Calculated properties

Task: estimate the ωB97X-D3(BJ) result for gaseous GaHMeCl (name: chlorohydrido(methyl)gallium).
Answer: Hirshfeld charge on the Ga atom 0.49 e, Hirshfeld charge on the lone H on the central Ga -0.11 e, Hirshfeld charge on the methyl ligand -0.12 e and Hirshfeld charge on the Cl atom -0.26 e

Q: What does r2SCAN+rVV10 give for Rh single atom on defective free-standing 1H-MoS$_2$ monolayer with one missing Mo atom (remark: not checked against measurements; a trap on the path costs more to leave; assumes that the spin changes freely; leaving the opening costs more)?
A: The barrier to pass through the sheet from where it lands is 0.12 eV.

Task: estimate the RPBE-D3//r2SCAN+rVV10 result for acetylacetone (enol) adsorbed on bare rutile SnO2(110) (coverage 0.78 per nm², reacted: split into C5H7O2 (on Sn) and H (on O), 1 O-H bond opened) (remark: depends on the slab's thickness; other products may be lower).
Answer: reactive adsorption energy from the gas (negative if exothermic) -2.28 eV

Q: What does transition-state theory on rev-vdW-DF2//r2SCAN+rVV10 give for the reaction O-H* + Hf(MeCp)2Me2 → O-Hf(MeCp)2Me* + CH4 (Hf(MeCp)2Me2 = dimethylbis(methylcyclopentadienyl)hafnium) at a full inhibitor layer of bis(dimethylamino)dimethylsilane (bound by SiMe2(NMe2)2 + H* → SiC4H12N* + C2H7N; 1.7 per nm²), less one molecule per cell, on amorphous HfO$_2$ film surface with an areal OH density of 6.7/nm² (supercell area 1.19 nm², p$_{gas}$ = 10 Pa) (remark: not checked against measurements; one patch of a glass that a learned potential made; with estimated vibrations)?
A: The Arrhenius activation energy of the reaction from the adsorbed state (250 °C) is 1.00 eV, the log10 of the rate constant of the reaction from the adsorbed state in s⁻¹ (250 °C) is 1.9, the log10 of the reverse rate constant in s⁻¹ (250 °C) is -8.0, the Arrhenius activation energy of desorption of the gaseous product (250 °C) is 0.14 eV, the log10 of the rate constant of desorption of the gaseous product in s⁻¹ (250 °C) is 11.6 and the log10 of the reaction probability per collision (250 °C) is -6.4.